Computed values

* barium titanium oxide (Ba3TiO5) (space group I4/mcm): r2SCAN (remark: or more) hole mass in the heaviest direction 50 mₑ
* Ag2InGaTe2Se2 (space group C2): r2SCAN hole mass in the heaviest direction 0.82 mₑ, holes' distance to the next band at their edge 0.03 eV, holes' least distance to the next band, among the states near their edge 0.02 eV, distance from the holes' edge to the other spin's 0.00 eV
* GaGeO3 (space group P-31m): r2SCAN hole mass in the heaviest direction 1.94 mₑ, holes' distance to the next band at their edge 0.99 eV, holes' least distance to the next band, among the states near their edge 0.87 eV, distance from the holes' edge to the other spin's 0.00 eV
* Sr3B2S6 (space group C2/c): r2SCAN (remark: or more) hole mass in the heaviest direction 50 mₑ
* B4C (space group Cm): r2SCAN hole mass in the heaviest direction 1.27 mₑ, holes' distance to the next band at their edge 1.27 eV, holes' least distance to the next band, among the states near their edge 1.15 eV, distance from the holes' edge to the other spin's 0.00 eV
* mercury zinc sulfide (HgZn4S5) (space group R3m): r²SCAN+rVV10 (remark: or more) hole mass in the heaviest direction 50 mₑ
* zinc aluminum oxide (Zn2Al2O5) (space group R3m): r2SCAN (remark: or more) hole mass in the heaviest direction 50 mₑ
* calcium aluminum oxide (Ca3Al2O6) (space group I4/mmm): r2SCAN (remark: or more) hole mass in the heaviest direction 50 mₑ